[DD-PBE0 on HSE06 geometries] ZB indium phosphide, carbon-carbon pair (C_P–C_P), charge +1, spin 1/2, about Cs symmetry, nucleus: P with 4 In at 2.55 to 2.57 Å, 2.55 Å from the atom with the most spin, mean of 2 alike (remark: this charge is never the stable one; the isotropic part lacks core polarization): isotropic hfcc a(³¹P) = 74.2 MHz, anisotropic part of the ³¹P hyperfine tensor, (A∥ − a_iso)/2 = 12.9 MHz
[r2SCAN on HSE06 geometries] alpha-alumina, zinc-zinc pair (Zn_Al–Zn_Al), charge +1, spin 3/2, about C1 symmetry, nucleus: O with 2 Al at 1.87 to 1.95 Å and 2 Zn at 1.99 to 2.05 Å, with the most spin (remark: the ground state is unsure; in a test radical the isotropic part was over 25% off the all-electron value): isotropic ¹⁷O hyperfine constant A_iso = -13.7 MHz, uniaxial hyperfine constant b of the oxygen-17 nucleus (A∥ = a + 2b) = -17.8 MHz
[DFT (PBEsol)] zinc-blende BP in F-43m, interstitial Cl, charge +1 (remark: from a small supercell, whose images affect the defect strongly): Cl self-force constant along the softest principal axis = 3.2 eV/Å², intermediate principal value of the onsite force-constant tensor Φii of the chlorine atom = 16.3 eV/Å², largest eigenvalue of the on-site force-constant matrix of Cl = 42.9 eV/Å²
[PBEsol on r2SCAN+rVV10 geometries] free-standing TiO2(110) (α-PbO2-type parent phase, Pbcn, No. 60, thickness of 4 cation layers), Miller indices referred to a 4.5 × 5.5 × 4.9 Å cell, 2 HF adsorbed per 35 Å² surface cell on each side (remark: not checked against measurements; these methods wrongly put other TiO2 phases below rutile): formation energy from bulk rutile (P42/mnm) and free HF molecules at 0 K = -157.1 meV per cation, excess energy of the underlying bulk polymorph over bulk rutile (P42/mnm) = -23.0 meV per cation
[DFT (r2SCAN)] TaSi2 (tantalum disilicide) in P6222, #180, vacancy-mediated bismuth diffusion, occupying the Si lattice site, associated with a missing Si atom: Bader charge on Bi in the most stable configuration = -0.26 e, magnetic moment of Bi in the lowest-energy state = 0 Bohr magnetons, defect-induced volume change upon relaxation, lowest-energy state = 10.6 Å^3, nearest bismuth-tantalum separation in the lowest-energy state = 2.67 angstrom, nearest bismuth-silicon separation in the lowest-energy state = 2.74 angstrom
[rev-vdW-DF2] CHCHN adsorbate on the Co/Si-terminated CoSi2(110) facet (remark: this method missed its lab check): reaction energy to form it from the gases CH4, NH3 and H2 = 1.89 eV
[HSE06 ΔSCF on r2SCAN+rVV10 geometries] bare monoclinic-phase HfO2 (001) substrate, F atom (bonded to C; F-C 1.30 Å; one of 2 alike) of intact adsorbed hexafluorobutadiene, surface concentration Γ = 0.95 nm⁻² (remark: its lab check passed, but had no case like this; the surface is metastable, as it has a lower form; at best metastable, as a reacted form is lower; a bond of the surface opens): EB(F 1s) (adsorbate-free surface E_vac = 0, calibrated to one experimental line) = 694.07 eV
[DFT (r2SCAN)] amorphous In-Ga-Zn oxide (In:Ga:Zn = 2:3:1), O atom (bonded to 1 In and 2 Ga at 1.88 to 2.23 Å), defect-free, quenched sample 8 (remark: such values missed their lab check; a learned potential made the glass): ¹⁷O C_Q = 4.84 MHz, electric field gradient asymmetry parameter = 0.28
[ωB97M-V/C-PCM//B3LYP-D4] cleavage of the Si-N bond in Si(NH2)2(OH)-NHSiH3 (a Si3N4 model cluster) by aqueous F⁻, microsolvated by 6 extra waters, 1 mol/L etchant, associative route (remark: this method missed its lab check; ωB97M-V's Si-N barriers are far below those from measured etch rates): ΔG‡ at 25 °C (maximum rise in G from the reactants or any prior minimum) = 61.4 kJ/mol, decadic logarithm of the Eyring–Polanyi rate per bond in s⁻¹ at 25 °C with etchant at 1 mol dm⁻³ = 2.0
[hybrid DFT (HSE06)] interstitial F near the interface of amorphous Al2O3 on amorphous InGaZn4O7, 7.0 Å into the amorphous InGaZn4O7 from interface 1, bonded to 1 In + 1 Zn at charge +1, bonded to 1 In + 1 Zn at charge -1 (remark: one site in one model): spin-only total magnetic moment of the supercell, charge state -1 = 0.00 Bohr magnetons, shortest bond distance from the F atom, to a neighbouring Zn, charge state -1 = 2.026 angstrom, atomic charge of F in the intrinsic atomic orbital basis, charge state -1 = -0.66 e
[DFT (PBEsol)] TiSi2 (titanium disilicide) in Fddd, #70, Hf randomly substituted for Ti, concentration 74% on the titanium sublattice, 24.8 per 100 sites overall: smallest nearest-neighbour separation between titanium atoms = 3.25 angstrom, closest Ti···Hf contact = 3.23 angstrom, closest Ti···Si contact = 2.55 angstrom, smallest nearest-neighbour separation between hafnium atoms = 3.23 angstrom, closest Hf···Si contact = 2.61 angstrom, smallest nearest-neighbour separation between silicon atoms = 2.50 angstrom
[DFT (PBEsol)] Br diffusion in the fcc Rh matrix, away from grain boundaries (remark: the same calculation in r2SCAN missed its lab check): Em(Br_Rh–V_Rh) = 2.26 eV
[r2SCAN+rVV10] β-Si3N4(0001) with 6.0 NH2 and 6.0 NH per nm², band of the antisymmetric Si-N stretch of NH bonded to two Si (one mode per cell) at the reacting site after the step N-H* + SiPh(OMe)3 → N-SiPh(OMe)2* + MeOH, 1.5 nm² cell (remark: not checked against measurements; the product may have lower forms): IR intensity per cell with the field normal to the surface = 110 km/mol
[HSE06 on r2SCAN geometries] amorphous In-Ga-Zn oxide (In:Ga:Zn = 1:4:1), Ga atom (bonded to 5 O; 3.85 Å from the defect) at an O vacancy holding one H (charge +1; as H on metal; the missing O was bonded to 2 Ga; nearest metals Ga at 1.8 Å, Ga at 2.4 Å, Zn at 2.7 Å, Ga at 2.9 Å and Zn at 3.0 Å) (remark: such values missed their lab check; a learned potential made the glass): quadrupole interaction constant C_Q of the ⁷¹Ga nucleus = 15.5 MHz
[HISS] an O vacancy near the interface of orthorhombic Hf0.5Zr0.5O2(100) on amorphous Al2O3, 5.8 Å into the orthorhombic Hf0.5Zr0.5O2 from interface 2, at a site bonded to 2 Hf + 1 Zr (remark: one site in one model; the same calculation in HSE06 missed its lab check): ε(+2/+1) above the valence band of orthorhombic-phase Hf0.5Zr0.5O2 = 4.33 eV, ε(+1/0) above the valence band of orthorhombic-phase Hf0.5Zr0.5O2 = 4.78 eV
[hybrid DFT (HSE06)] Pt-substitutional Mn in freestanding ML 1T-PtSe2 (remark: a hybrid suits the metal reservoir poorly; not checked against measurements): formation energy when neutral (from α-Mn and fcc Pt) = -0.16 eV
[HSE06//r2SCAN+rVV10] a rearranged form of fluorinated wurtzite ZnO(10-10), with F, after replacing 4.5 O per nm² by 2 F each, 1.34 nm² cell (remark: a rebuilt layer, which a real surface needn't reach): vacuum-level shift ΔE_vac from the unmodified surface, with the slab-interior potential as reference = -0.10 eV
[HSEsol] zircon (ZrSiO4), hydrogen-aluminum pair (H_i–Al_Si), charge-state-specific ground-state geometry (remark: the supercell may bias an open shell's anisotropy; not checked against measurements): linear strain dependence of the formation energy under in-plane biaxial tension on (001), defect charge +1, Fermi level pinned at the valence band edge = -65 meV/%, rate of change of the formation energy with uniaxial-stress tensile strain along [100], q = +1, Fermi energy at the valence band edge, lowest value over orientations = -32 meV/%, max. dE_f/dε over orientations (uniaxial stress ∥ [100], tensile ε > 0, q = +1, EF = E_VBM) = -30 meV/%
[r2SCAN+rVV10] amorphous SiO2 surface with 4.1 fluorine atoms per square nanometer, etch step (*O)2SiF2 + CF4(g) → (*O)SiF3 + *OCF3 (CF4 breaking the Si-O back bond; once the site has reacted with 1 HF), at the silicon atom that originally has 1.56 and 1.57 Å Si-F bonds and 1.60 and 1.60 Å Si-O bonds, losing the 1.60 Å bond, 1.45 nm² per cell (remark: one patch of a glass that a learned potential made; one site of one small amorphous model; the surface is metastable, as it has a lower form): interatomic distance between the newly bonded Si and F atoms in the product = 1.56 angstrom, interatomic distance between the newly bonded O and C atoms in the product = 1.35 angstrom
[r2SCAN with HSE06 band edges] rutile germanium dioxide in P42/mnm, #136, palladium interstitial (remark: a further charge may be stable; a lower state may be missing): highest stable charge state = 4 e, lowest stable defect charge state = 0.00 e
[hybrid DFT (HSE06)] Si2CN4 (silicon carbodiimide nitride) in Aea2, #41, nickel interstitial (remark: a lower state may be missing; the carriers may be the host's own; a charge may not be stable; this method missed its lab check): lowest stable defect charge state = -3 e
[PBEsol on HSE06 geometries] 4H-silicon carbide in P63mc, #186, scandium-chlorine pair (Sc_Si–Cl_C), 4H polytype, charge +1, spin 1/2, on the quasi-cubic site of C and the quasi-cubic site of Si, about Cs symmetry, nucleus: Si with 4 C at 1.89 to 1.90 Å and 1 Si at 2.61 Å, 2.61 Å from the atom with the most spin, mean of 2 alike: Voronoi spin population of the atom = 0.055 electrons
[optB88-vdW//rev-vdW-DF2] AlH2(MeCp) adsorbed on Al-terminated D023-ZrAl3(110) (remark: the same calculation in rev-vdW-DF2 missed its lab check on binding energies): G_ads (harmonic), 10 Pa, 200 °C = -1.11 eV, G_ads (harmonic), 10 Pa, 300 °C = -0.81 eV, G_ads (harmonic), 10 Pa, 400 °C = -0.52 eV
[DFT (PBEsol)] 4-atom Mg cluster on the bare GaN(10-10) surface, unreacted with the surface (remark: the same calculation in r2SCAN+rVV10 missed its lab check): relative energy of the upright or heaped isomer with respect to the flat-lying isomer = 0.21 eV
[hybrid DFT (HSE06)] ordered Hf0.5Zr0.5O2 in Pc, #7, vacancy-tungsten pair (Vac_O–W_Hf), polar orthorhombic phase, Hf and Zr in alternate (001) planes, charge 0, spin 1, on the O site with 2 Hf and 2 Zr at a mean 2.19 Å, about C1 symmetry, nucleus: O with 1 W at 2.07 Å, 1 Hf at 2.12 Å and 1 Zr at 2.12 Å, 2.07 Å from the atom with the most spin: integrated p spin density inside the atomic PAW sphere = 0.014 electrons
[DFT (r2SCAN)] zinc-blende aluminum phosphide, silver substituting for aluminum: r_min(Ag–P), charge state q = +1 = 2.49 angstrom, off-centre displacement of the Ag atom at charge +1 = 0.01 angstrom, r_min(Ag–P), charge state q = -1 = 2.44 angstrom, off-centre displacement of the Ag atom at charge -1 = 0.04 angstrom, r_min(Ag–P), charge state q = -2 = 2.43 angstrom, off-centre displacement of the Ag atom at charge -2 = 0.05 angstrom
[HSE06-D3(BJ)//r2SCAN+rVV10 with a ωB97M-V cluster correction] Si0.5Ge0.5(100)-(2×1):H (one H per dimer atom), etch step (*Si)GeF3 + HF(g) → *SiH + GeF4(g) (HF breaking the last Ge-Si back bond; once the site has reacted with 2 HF), Ge site with initial Ge-F bond lengths of 1.73, 1.75 and 1.75 Å and Ge-Si of 2.39 Å, cleavage of the 2.39 Å bond, 1.22 nm² surface cell (remark: r2SCAN+rVV10 missed its lab check on barriers; one random arrangement of the alloy): activation energy from the adsorbed state = 2.37 eV, ΔE‡ measured from the separated reactants = 2.01 eV
[DFT (r2SCAN)] rhenium interstitial in amorphous TiSi, largest interstitial voids as initial sites, relaxed, arithmetic mean over sites (remark: this method missed its lab check; a learned potential made the glass; single hops understate the barrier to diffusion): Em of the easiest single hop = 1.41 eV, E_sol at the saddle point of the easiest hop, referenced to bulk Re = 1.40 eV
[DFT (r2SCAN)] HfB2 (hafnium diboride) in P6/mmm, #191, vacancy-mediated tin diffusion, occupying the Hf lattice site, associated with a missing Hf atom (remark: this method missed its lab check; may not be converged with the cell's size; an upper bound): activation energy of diffusion at a fixed vacancy concentration = 5.06 eV
[LDA on r2SCAN+rVV10 geometries] Y_Hf at the 180° domain wall on (010) in polar orthorhombic Hf0.5Zr0.5O2 (space group Pca2_1), tetragonal pattern retained, polar layers in registry, alternating cation planes along c, -1% biaxial strain perpendicular to the polar axis, charge state -1, defect at fractional (0, 0, 0) of the non-polar parent, 53 Å² of wall area per defect (remark: not checked against measurements; uncorrected for its images' field, which can attract the wall): absolute difference in defect energy between the two domains = 0.000 eV
[DFT (r2SCAN)] polar orthorhombic (Pca21) HfO2 with Ba on 3.12% of the cation sites and W on 3.12% of the cation sites, stress-free, one quasi-random Hf30BaWO64 cell, single domain, axis 1 the long one and 3 along the polarization as counted from fluorite (remark: not checked against measurements): elastic tensor component C11 = 293 GPa, elastic tensor component C22 = 382 GPa, elastic tensor component C33 = 368 GPa, elastic tensor component C23 = 129 GPa, elastic tensor component C13 = 82 GPa, elastic tensor component C12 = 118 GPa
[rev-vdW-DF2//r2SCAN+rVV10] β-ZrF4(100), reaction Zr(tfac)3* + F* → Zr vacancy + ZrF(tfac)3(g) (tfac = trifluoroacetylacetonate) at a top Zr atom (originally bonded to 6 F), 1.54 nm² cell (remark: not checked against measurements; a state may be metastable; crowded by its periodic images): energy cost of releasing the etch product from the surface into the gas phase = 2.61 eV